crystal & symmetry & case & functional & remark & result \\
\hline
CN₃Ti₄(110) & P4/mmm & 10.7 Å thick layer & LDA & - & theoretical band gap 0.00 eV \\
2H-niobium disulfide & - & 2D sheet, 4-layer slab & vdW-DF-C09 & - & mean density of states in a window of roughly ±0.2 eV centred on EF 0.864 states/eV per atom \\
Ni₂Si₂Y(100) & I4/mmm & 5.9 Å thick layer & PBEsol & - & avg. NN distance rNN 2.369 Å; separation of the film's two opposite outermost atomic planes 4.129 Å; shortest interatomic distance d_min 2.190 Å \\
PdPtSi₂ & P4mm & As incorporated on the Si sublattice (As_{Si}) (next to 4 Pd and 2 Pt), substitution level 1/16 & r2SCAN & doubtful: it includes the strain energy of another functional's geometry & substitution energy E_sub 1.16 eV \\